When tetragonal V2O5 (I4/mmm) is calculated with PBEsol, the density of states within about 0.2 eV of the Fermi level is 0.319 states/eV per atom. We ran PBE on an atomically thin sheet of LaBr2 (biaxially strained in plane by +1%) and found that its work function is 3.96 eV.